Computed values

[HSE06 on r2SCAN geometries] glassy InGaZnO₄, O atom (neighbours Ga at 1.79 Å (which has 3 O), In at 2.08 Å (5 O), In at 2.21 Å (6 O); 2.58 Å from the defect) at an O vacancy (charge +1; the missing O was bonded to 1 In, 1 Ga and 1 Zn; nearest metals Ga at 1.8 Å, In at 2.1 Å, Zn at 2.7 Å, Zn at 3.0 Å and Ga at 3.4 Å) (remark: a learned potential made the glass; this form is never the stable one in HSE06): s-orbital spin population in the atom's PAW sphere = 0.007 electrons, p-projected spin density integrated over the atomic PAW sphere = 0.074 electrons
[r²SCAN] amorphous InGaO_x (In/Ga = 1/5), O atom (neighbours Ga at 1.82 Å (which has 4 O), Ga at 1.87 Å (3 O), Ga at 2.03 Å (5 O); 3.07 Å from the defect) at an O vacancy (charge +1; the missing O was bonded to 3 Ga; nearest metals Ga at 1.7 Å, Ga at 1.9 Å, Ga at 2.3 Å, In at 3.5 Å and Ga at 3.7 Å) (remark: a learned potential made the glass; this form is never the stable one in HSE06): s-orbital spin population in the atom's PAW sphere = 0.003 electrons, p-projected spin density integrated over the atomic PAW sphere = 0.067 electrons